compound; system; theory; remark; NH-radical binding energy (bound if >0), q = +1 before and after binding [eV]
an O vacancy with added NH near the interface of amorphous SiO2 on amorphous InGaZnO4; 0.3 Å into the amorphous SiO2 from interface 1; HISS; "one site in one model; the passivant doesn't stay bonded at the defect; not checked against measurements"; 5.42